Calculated properties

formula & space group & system & lab value & theory & remark & compression modulus [GPa] \\
\hline
Co4Ga & I4/m, No. 87 & - & - & MACE-MPA-0 (machine-learned potential) & - & 172 \\
TiVCu & Cmmm, No. 65 & constrained to the HfTiCu lattice & - & r2SCAN & doubtful & 50 \\
HfRu4Zn2Ge & P4/mmm, No. 123 & - & - & r2SCAN & - & 214 \\
CsCl-type LaIn & Pm-3m & - & - & HSE06 & - & 51 \\
Al3NiRu & P3m1 & - & - & PET-OMat-S (machine-learned potential) & - & 137 \\
zinc monosulfide & P4_2/mnm, No. 136 & - & ZnS (4-coordinated): bulk modulus = 75 GPa & Stillinger-Weber (force field) & - & 91 \\
TaZr2C & Cmmm, No. 65 & constrained to the TaTi2C lattice & - & PBEsol & - & 285 \\
LaYCo2CSi2 & Cm, No. 8 & - & - & PET-OMat-S (machine-learned potential) & - & 95 \\
In4Al2N3P3 & P3m1, No. 156 & - & - & PET-OMat-S (machine-learned potential) & - & 86 \\
Y2Ag5Si2 & P4/mmm, No. 123 & constrained to the Y2Pd5Si2 lattice & - & HSE06 & - & 161 \\
RbRhSe2 & R-3m, No. 166 & - & - & PET-OMat-S (machine-learned potential) & - & 50 \\
TaCo2B & P2_1/c, No. 14 & - & - & r2SCAN & - & 297 \\
NbRuCoTi & F-43m, No. 216 & - & - & PET-OMat-S (machine-learned potential) & not the ground state & 192 \\
Pt4NiCd & P4/mmm & - & - & MACE-MPA-0 (machine-learned potential) & - & 201 \\
ScCu2Zn & Fm-3m, No. 225 & - & - & r2SCAN & - & 111 \\
Au4Zn & I4/mmm, No. 139 & - & - & MACE-MPA-0 (machine-learned potential) & - & 125 \\